Computed values

Task: estimate the r²SCAN result for the Ti-Au-Cd compound Ti2Au4Cd3 (#164).
Answer: compression modulus 121 GPa